First-principles data

CrSeBr (space group #156) by rVV10 => lowest optical phonon at the zone centre (negative if imaginary) 112.5 cm⁻¹